Simulation summary

According to GGA-PBEsol, Zr2MoN3 (C2/m, No. 12) (remark: without LO-TO splitting) has an ω_max(Γ) of 645 cm-1.

According to SevenNet-0 (machine-learned potential), GdPd2Si (Pnma, No. 62) (remark: without LO-TO splitting) has an ω_max(Γ) of 300 cm-1.

According to MACE-MPA-0 (machine-learned potential), YNi2In (P6_3/mmc, No. 194) (remark: without LO-TO splitting) has an ω_max(Γ) of 193 cm-1.

According to PET-OMat-S (machine-learned potential), Na2PtTe2 (Cmc2_1, No. 36) (remark: without LO-TO splitting) has an ω_max(Γ) of 178 cm-1.

At the GGA-PBEsol level, ordered Hf0.5Zr0.5As0.5P0.5 (R3m, No. 160) (remark: without LO-TO splitting) shows an ω_max(Γ) of 389 cm-1.

According to GGA-PBEsol, Sc2WBiO8 (Cmmm, No. 65) (remark: without LO-TO splitting) has an ω_max(Γ) of 812 cm-1.

According to GGA-PBEsol, ordered In0.6Ga0.4As0.2Sb0.8 (Cm, No. 8) (remark: without LO-TO splitting) has an ω_max(Γ) of 235 cm-1.

According to MACE-MPA-0 (machine-learned potential), ScPt4Al3 (R-3m, No. 166) (remark: without LO-TO splitting) has an ω_max(Γ) of 372 cm-1.

At the GGA-PBEsol level, PdAu4Ag3 (I4/mmm, No. 139) (remark: without LO-TO splitting) shows an ω_max(Γ) of 175 cm-1.

According to PET-OMat-S (machine-learned potential), Pt5Ni4 (I4/mmm, No. 139) (remark: without LO-TO splitting) has an ω_max(Γ) of 206 cm-1.

At the GGA-PBEsol level, MnPdGa2 (P4/mmm) (remark: without LO-TO splitting) shows an ω_max(Γ) of 246 cm-1.

At the SevenNet-0 (machine-learned potential) level, Nb5Mo4Fe (P4/mmm, No. 123) (remark: without LO-TO splitting) shows an ω_max(Γ) of 236 cm-1.

At the GGA-PBEsol level, W6Ni7 (R-3m, No. 166) (remark: without LO-TO splitting) shows an ω_max(Γ) of 402 cm-1.

At the r²SCAN level, Nb2MoCo (Fm-3m, No. 225) (remark: without LO-TO splitting) shows an ω_max(Γ) of 228 cm-1.

At the GGA-PBEsol level, Zr2NbCN2 (P-3m1, No. 164) (remark: without LO-TO splitting) shows an ω_max(Γ) of 610 cm-1.

At the PET-MAD-S 1.6+D3(BJ) (machine-learned potential) level, TaIrZn2 (F-43m, No. 216) (remark: without LO-TO splitting) shows an ω_max(Γ) of 197 cm-1.

According to GGA-PBEsol, SrLaPt2P2 (P-3m1, No. 164) (remark: without LO-TO splitting) has an ω_max(Γ) of 303 cm-1.

According to MACE-MPA-0 (machine-learned potential), CaLaSi2 (Cmcm, No. 63) (remark: without LO-TO splitting) has an ω_max(Γ) of 310 cm-1.

At the MACE-MPA-0 (machine-learned potential) level, MgSc3Pd2 (P4/mmm, No. 123) (remark: without LO-TO splitting) shows an ω_max(Γ) of 234 cm-1.

According to PET-OMAD-S (machine-learned potential), Sn2Zr3Se8 (C2/m, No. 12) (remark: without LO-TO splitting) has an ω_max(Γ) of 244 cm-1.

At the GGA-PBEsol level, Au5Cu2 (C2/c, No. 15) (remark: without LO-TO splitting) shows an ω_max(Γ) of 174 cm-1.

According to PET-MAD-S 1.6 (machine-learned potential), Ti2Pt2In (P4/mbm, No. 127) (remark: without LO-TO splitting) has an ω_max(Γ) of 293 cm-1.

According to PET-MAD-S 1.6 (machine-learned potential), BaCF (C2/m, No. 12) (remark: without LO-TO splitting) has an ω_max(Γ) of 1909 cm-1.

At the GGA-PBEsol level, Ti5CuAl4 (P4/mmm, No. 123) (remark: without LO-TO splitting) shows an ω_max(Γ) of 320 cm-1.